Computed values

At the rMS-RPBEl level, Sn3Ge5S2Se4Te2 [I4mm] (remark: doubtful: it includes the strain energy of another functional's geometry) shows an energy of mixing ΔE_mix (reference states: Sn4SSe2Te and Ge4SSe2Te, both in space group P4mm) of -5.849 meV atom⁻¹.